Simulation summary

At the r²SCAN+rVV10 level, a gain peak (mostly the Si-H stretch of SiH bonded to three Si) in the infrared difference spectrum (after less before, reacting groups only, field normal to the surface, 20 cm-1 line width) of the step SiH2Cl2(g) → SiHCl2* + H* (at two bonded surface atoms (bare Si and bare Si)) on otherwise hydrogen-terminated Si(110) surface (supercell cross-section 1.3 nm²) (remark: not checked against measurements; this method's intensities are noisy on Si and Ge, and weak ones by twofold or more; the product may have lower forms) shows an increase in I_IR per cell, reported as one line of the same peak amplitude of 14 km/mol.